Simulation summary

r2SCAN+rVV10 gives initially bare AlN(10-10), after replacing 2.2 N per nm² by 3 F each (0.93 nm² cell) (remark: from a provisional projection) a baseline mean ICOHP per surviving Al–N back bond, prior to modification, surface Al that goes on to bond 1 added F of -5.81 eV and a bond-averaged ICOHP for intact back bonds from surface Al with 1 added F to neighboring N, after modification of -5.59 eV.
r2SCAN+rVV10 predicts that a rearranged form of bare β-Si3N4(0001), after replacing 2 N by 3 O at 0.7 places per nm² (1.50 nm² cell) (remark: from a provisional projection) has a baseline mean ICOHP per surviving Si–N back bond, prior to modification, surface Si that goes on to bond 1 added O of -7.46 eV and a bond-averaged ICOHP for intact back bonds from surface Si with 1 added O to neighboring N, after modification of -7.87 eV.